When a stack of monoclinic HfO2(010) between TiN(001) electrodes with 7.5 more O per nm² (interface 2) is calculated with DFT-r2SCAN (remark: one small model of the interface; the same calculation in HSE06 failed its lab check), the oxide conduction band minimum relative to the Fermi level is 1.93 eV. When a stack of amorphous SiO2 between TaN(001) electrodes with 4.0 more O per nm² (interface 2) is calculated with DFT-PBEsol (remark: one small model of the interface; the same calculation in HSE06 failed its lab check), the oxide conduction band minimum relative to the Fermi level is 2.58 eV. We ran DFT-r2SCAN on a stack of amorphous HfO2 and amorphous SiO2 between TiN(001) electrodes with 1.7 more O per nm² (interface 1 (with the amorphous HfO2)) (remark: one small model of the interface; the same calculation in HSE06 failed its lab check) and found that its oxide conduction band minimum relative to the Fermi level is 1.10 eV. We ran LAK on a stack of orthorhombic Hf0.5Zr0.5O2 between W(001) electrodes (interface 2) (remark: one small model of the interface; the same calculation in HSE06 failed its lab check) and found that its oxide conduction band minimum relative to the Fermi level is 1.29 eV.